Computed values

Q: What does PBEsol on HSE06 geometries give for the germanium-oxygen pair (Ge_Zr–Oᵢ) in baddeleyite (ZrO₂) (charge +1, spin 1/2, about C1 symmetry, nucleus: Zr with 8 O at 2.05 to 2.84 Å, 2.84 Å from the atom with the most spin) (remark: the isotropic part is numerically unsure by about 3 MHz; the isotropic part lacks core polarization)?
A: The ⁹¹Zr isotropic hyperfine coupling constant is 2.25 MHz.